First-principles data

Compound; Space group; Theory; E_f [eV/atom]
ZnAu3La4; Pmm2; HSE06; -0.70